Simulation summary

compound; symmetry; system; theory; remark; substitution energy [eV]
SnSi4C5; P3m1; N dopant on a C site (site 3 of 5), 1 in every 20 substituted; PET-MAD-S 1.6+D3(BJ) (machine-learned potential); -; -1.2
ScAlIn2O6 (scandium aluminum indium oxide); R3; Zn dopant on an Al site, 1 in every 4 substituted; r²SCAN; -; 6.1
HCdOCl; P6_3mc; Al dopant on a Cd site, 1 in every 8 substituted; PBE+D3; doubtful: it includes the strain energy of another functional's geometry; -1.6
lonsdaleite Ge; -; Sn at a substitutional site, 1 in every 36 substituted; SevenNet-l3i5 (machine-learned potential); -; 0.1
GaAl5As6 (gallium aluminum arsenide); Pmm2; P dopant on an As site (site 2 of 4), 1 in every 12 substituted; GGA-PBEsol; -; -0.2
zincblende GaAs; -; Si dopant on a Ga site, 1 in every 16 substituted; GGA-PBEsol; doubtful; 1.4
Ru; Fm-3m; Co substituting for Ru, 1 in 27; GGA-PBE; doubtful: it includes the strain energy of another functional's geometry; 0.3
KNaMg2F6 (potassium sodium magnesium fluoride); P4/mmm; Cs dopant on a K site, 1 in every 4 substituted; GGA-PBE; doubtful: it includes the strain energy of another functional's geometry; 0.7
SnGeO4; Cmmm; Hf substituting for Ge, 1 in 4; GGA-PBEsol; doubtful; -5.1
stishovite (SiO2); P42/mnm; Al substituting for Si, 1 in 8; LDA; doubtful: it includes the strain energy of another functional's geometry; 1.2
WSTe; P-6m2; Bi dopant on a Te site, 1 in every 8 substituted; PBE+D3(BJ); doubtful; 1.2
InGaSe2; P3m1; Fe substituting for Ga (site 1 of 2), 1 in 8; PBE+D3(BJ); doubtful; 1.7
InGaSSe; P3m1; Pb dopant on a Ga site (next to 1 Ga and 3 S), 1 in every 8 substituted; PBE+D3(BJ); -; 1.5
In4Ga3P6As; Cm; Se substituting for P (site 5 of 6), 1 in 12; GGA-PBE; doubtful: it includes the strain energy of another functional's geometry; 0.2
Si3GeO8; Cmmm; Al dopant on a Si site (site 2 of 2), 1 in every 6 substituted; GGA-PBE; -; 0.7
BaSrTiSnO6; F-43m; Na dopant on a Ba site, 1 in every 4 substituted; PET-OMat-S (machine-learned potential); -; 3.9
NbZrN2; P-6m2; O substituting for N, 1 in 18; GGA-PBEsol; -; -1.2
Cd2HgZnTe4 (cadmium mercury zinc telluride); P3m1; As dopant on a Te site (next to 3 Hg and 1 Zn), 1 in every 16 substituted; r²SCAN; -; 1.0
YSc3InN5 (yttrium scandium indium nitride); I4mm; C dopant on a N site (next to 2 Sc and 4 Y), 1 in every 25 substituted; GGA-PBEsol; -; 4.2
post-perovskite CaIrO3; -; Ta dopant on an Ir site, 1 in every 6 substituted; GGA-PBEsol; -; -6.8
intermetallic CuZnAl4; I422; Ag dopant on a Cu site, 1 in every 4 substituted; GGA-PBE; -; 0.5
TaMoPt4Si6 (tantalum molybdenum platinum silicide); Pm; Ga dopant on a Si site (site 3 of 6), 1 in every 12 substituted; GGA-PBE; -; 0.3
CdHg5S5Se; P3m1; Br dopant on a S site (site 3 of 5), 1 in every 15 substituted; GGA-PBE; doubtful: it includes the strain energy of another functional's geometry; -0.1
TiTaAl6; Cmmm; Cd substituting for Al (site 3 of 3), under +1.5% of biaxial strain in the (001) plane ({110} on the underlying tetragonal axes), 1 in 24; PET-MAD-S 1.6 (machine-learned potential); -; 1.4